Computed values

formula  space group  system  theory  computed band gap [eV]  measured
C4H2N2O4  P21/c  at 4.5 GPa  rVV10  1.92  -
MgSn4S2Te3  I4/mmm  -  HSE06  0.27  -
SnTeS4  P2/m  +4.5% shear deformation between [100] and [010]  LDA  0.59  -
LiAgAlInS4  I-4  +1.5% shear deformation between [001] and [100]  SG4  1.82  -
Ag2CdSiS2Se2  C2  -  mBJ  1.76  -
PSF3  Pmn21  at 2 GPa  HSE06+D3  6.08  -
ordered Sr0.25Ca0.75Po  Pm-3m  +1.5% isotropic strain within the (110) plane  HSEsol  2.05  -
In2ZrCl6  P-31m  at a pressure of 6 GPa  SCAN0  2.55  -
MnFe11Ir4  Pm-3m  -1.6% isotropic strain within the (001) plane  PBEsol  0.00  -
PtTi4Al5  P4/m  uniaxial strain ε = +2.4% along [001]  LDA (VWN)  0.00  -
CaVAsO6  P312  -  LDA  1.52  -
TiS2  C2/m  -  vdW-DF-cx  0.34  TiS2 (CdI2 type, P-3m1): band gap 0.3 eV (single crystal)
Ga2TeS  R3m  -1% uniaxial strain along [1-100]  rev-vdW-DF2  0.51  -
ZrSn2S6  P-31m  P-31m atomic arrangement with 33% mixed pairs  EV93  1.00  -
ZnSbAs  P3m1  -4.5% isotropic strain within the (0001) plane  HSE06  0.00  -
Li9NTe3  Pm-3m  -  HSE06  2.69  -
MoAu3  R-3m  -  LDA  0.00  -
PtCo5  P-62m  -  HSE06  0.00  -
Ti2Cr  I4/mmm  +3% biaxial strain in the (001) plane, other dimensions held  TASK  0.00  -
SiO2  P2_1/c  -1% isotropic strain within the (001) plane  PBEsol  5.72  unstrained SiO2 (amorphous, fused silica): band gap 9.0 eV (298 K)
Ag2CaCl4  C2/m  -  HSE06  3.80  -
Cs2LiNF6  Fm-3m  at 9 GPa  GW (G₀W₀@PBEsol)  5.02  -
Y3Pt4As4  Immm  -  r2SCAN+rVV10  0.00  -
Ba3RhC3N3  P63/m  +0.8% uniaxial strain along [11-20]  HSE06  0.98  -
TaW6Al  R-3m  -  HSE06  0.00  -
VPO5  P4/nmm  -  HSE06+D3  3.07  -
ScNbZr2Ti4As4  Amm2  -  HSEsol  0.00  -
Mg5ZrTa3  C2/c  -  r²SCAN  0.00  -
W2B  I4/mcm  +1.8% shear strain between [001] and [100]  rev-vdW-DF2  0.00  unstrained W2B (I4/mcm): band gap 0 eV (a metal, no gap)
Sb2Se2Te  R-3m  -1% uniaxial strain along [0001]  B3LYP+SOC  0.91  -
BS  P-3m1  -  HSE06+D3(BJ)  3.02  BS (rhombohedral (r-BS), R-3m): optical gap 3.1 eV (powder, absorption onset at 400 nm, p-type, UV-vis absorption)
SrCuSb  P6_3/mmc  -  HSE06  0.41  -